formula, symmetry, system, experiment, method, remark, result
cubic BaSnO₃, -, -, -, r2SCAN meta-GGA, -, depth of the self-trapped hole's level 0.96 eV; hole self-trapping energy 0.22 eV
zinc-blende GaP, F-43m, -, "shear modulus 56.5 GPa, Young's modulus 140 GPa", r2SCAN+rVV10, -, shear modulus 58 GPa; Young's modulus 143 GPa
K₃BaPt₈(0001) surface, "R3m, #160", -, -, r2SCAN meta-GGA, -, surface energy 0.90 J/m2
ScMgCo₄B₄, "Pmmn, #59", spin-unpolarized, -, r2SCAN meta-GGA, -, volume 9.9 Å³/atom
ScZr₃N₄(100) surface, "Pm-3m, #221", -, -, the study of adsorption in HSE06+D4 (starting from r2SCAN's structures), on one of two sides that nearly tie, adsorption energy of CO by HSE06+D4 -1.10 eV
Zn18NiW17N36, P3m1, -, -, r2SCAN meta-GGA, -, shear modulus 113 GPa; Young's modulus 299 GPa
Tl7Bi, I4/mmm, -, -, r2SCAN+rVV10, -, net moment 0.00 μB/atom
Li₈AgTa₇O₂₄, "P1, #1", -, -, r2SCAN meta-GGA, -, energy of formation -2.51 eV/atom
Ca2AuGa5, Cmcm, -, -, r2SCAN meta-GGA, -, density 6.40 g/cm³; energy above competing phases 29 meV/atom; cohesive energy 3.27 eV/atom; states at Fermi level 0.32 per eV per atom
Nb₄O₅, "P4₂/nmc, #137", Clᵢ center, -, r2SCAN meta-GGA, may include the filling of a band, binding energy of one added Cl atom -4.11 eV
La₂RuN₃, "Immm, #71", -, -, r2SCAN meta-GGA, -, shear modulus 84 GPa; Young's modulus 215 GPa
Pb₇SiO₁₆, "Immm, #71", -, -, HSE06 hybrid DFT, -, calculated band gap 0.20 eV
RbDyCdSe₃, "Cmcm, #63", -, -, r2SCAN+rVV10, -, shear modulus 17 GPa; Young's modulus 43 GPa
V20Si4C7P, Cmm2, (201) surface, -, r2SCAN meta-GGA, -, surface energy 2.73 J/m2
Y4Se7, P-42m, -, -, optB86b-vdW, -, density 5.75 g/cm³; energy above competing phases 20 meV/atom; states at Fermi level 0.13 per eV per atom
ZrCoGa₅(113) surface, "P4/mmm, #123", spin-unpolarized, -, r2SCAN+rVV10, -, surface energy 1.41 J/m2
Cu₂MgSnS₄(001) surface, "I-42m, #121", -, -, RPBE, -, adsorption energy of H by RPBE 0.77 eV
Ta₅NbC₄, "C2/m, #12", scandium dissolved at low concentration, -, r2SCAN meta-GGA, -, heat of solution of Sc -1.05 eV; heat of solution of Sc at saturation 0.25 eV; change of volume by one atom of Sc 1.5 Å³
MnMo2S4, C2/m, (20-1) surface, -, r2SCAN+rVV10, -, semilocal electron affinity 4.33 eV; semilocal ionisation energy 4.60 eV
In₅Bi₃(301) surface, "I4/mcm, #140", -, -, r2SCAN+rVV10, -, surface energy 0.51 J/m2
cubic ZrOS, -, -, -, HSE06 hybrid DFT, -, net moment 0.00 μB/atom
PrPt2, Fd-3m, -, -, r2SCAN meta-GGA, -, bulk modulus 164 GPa
Bi2Ti4O11, C2/c, -, -, r2SCAN meta-GGA, -, bulk modulus 125 GPa
GaN, -, start: r²SCAN, "band gap 3.44 eV (wurtzite, 300 K)", GW (G₀W₀@r2SCAN), -, calculated band gap 3.50 eV